compound  symmetry  system  method  remark  result
gas-phase ion-pair formation e⁻ + Ru(Me-amd)(CO) → Ru(Me-amd)⁻ + CO⁺ + e⁻  -  Me-amd: N,N'-dimethylacetamidinato  r2SCAN-D4//ωB97X-D3(BJ)  not checked against measurements  thermodynamic threshold energy at 0 K 16.20 eV
Ge(100)-(2×1) with coadsorbed OH and H (one pair per dimer, all OH along one edge of the dimer row)  -  band of the bend of OH bonded to Ge (4 modes per cell), cell area 1.3 nm²  GGA-PBEsol  -  intensity-weighted band center in the harmonic approximation 922 cm-1
gaseous Rh(allyl)(CO)3  -  name: (allyl)tricarbonylrhodium  ωB97X-D3(BJ)  -  minimum Rh–C distance between central atom and ligand 1.928 angstrom; max. central atom-ligand distance d(Rh-C) 2.184 angstrom; smallest ∠(C–Rh–C) 96 degrees; widest angle at rhodium between two Rh–C bonds 107 degrees; smallest C-Rh-allyl angle 107 degrees; largest C-Rh-allyl angle 120 degrees
AlCo  #221  (111) surface, Co atom 0.88 Å below the topmost atom on the Al-terminated face of a relaxed 16.3 Å thick (1×1) slab, opposite face Co-terminated, cleaved between planes 0.81 Å apart  r²SCAN  r2SCAN probably overstates the clean faces' magnetism  outward displacement from the ideal bulk position -0.07 angstrom; magnitude of the lateral shift from the unrelaxed bulk position 0.00 angstrom; QTAIM atomic charge -2.53 e; shortest Co-Al interatomic distance 2.358 angstrom; atomic magnetic moment 0.14 μ_B
SnCl4 + SiHCl3 → Sn(SiCl3)Cl3 + HCl (silylation, gas phase)  -  -  CCSD(T)//ωB97X-D3(BJ)  not checked against measurements; its basis overbinds saddles with such heavy atoms, so the barrier is probably too low  Δ‡H at 298 K (singlet PES, referenced to separated reactants) 227.4 kJ/mol
one Al adatom on TiN(111) fully covered with NH at the bulk-continuation N sites  -  -  rev-vdW-DF2  the same calculation in r2SCAN+rVV10 missed its lab check on metal adatoms; an idealized termination  energy change on adsorbing an isolated atom on the surface (negative if bound) -3.424 eV
BCl2I···AlClI2 product complex formed by gas-phase ligand exchange between BCl3 and AlI3  -  singlet state  PBE0-D3(BJ)//ωB97X-D3(BJ)  not checked against measurements  298 K enthalpy referenced to the isolated reactants -19.0 kJ/mol
corundum (Al2O3)  -  (F_O–Mg_Al) defect complex, most stable geometry for each charge state  HSE  the supercell may bias an open shell's anisotropy; not checked against measurements  P_min (q = +1, E_F at VBM), lowest principal value of the elastic dipole tensor P_ij (P > 0 for expansion) 5.3 eV; median eigenvalue of P_ij for q = +1 and E_F = E_v (positive = lattice expansion) 9.4 eV; highest principal component of the elastic dipole tensor, P_max (charge state +1, Fermi level at the valence band maximum, positive for expansion of the host) 13.8 eV